PBEsol on HSE06 geometries gives nitrogen substituting for oxygen paired with an aluminum monovacancy (N$_{O}$–V$_{Al}$) in theta-Al$_2$O$_3$ (charge -1, spin 1/2, on the Al site with 4 O at a mean 1.77 Å and the O site with 3 Al at a mean 1.79 Å, about C1 symmetry, nucleus: Al with 3 O at 1.74 to 1.78 Å and 1 N at 1.89 Å, 1.89 Å from the atom with the most spin) (remark: this charge is never the stable one; the isotropic part lacks core polarization) an a$_{iso}$(²⁷Al) of -12.6 MHz and a ²⁷Al anisotropic hyperfine constant b (A∥ = a + 2b) of 2.24 MHz.
DD-PBE0 on HSE06 geometries gives O on N's site next to Zr on Al's site in wurtzite AlN (space group P63mc) (charge -1, spin 1/2, about Cs symmetry, nucleus: Al with 4 N at 1.88 to 1.90 Å, 5.32 Å from the atom with the most spin, mean of 2 alike) (remark: the isotropic part lacks core polarization) an a$_{iso}$(²⁷Al) of 14.3 MHz and a ²⁷Al anisotropic hyperfine constant b (A∥ = a + 2b) of 0.89 MHz.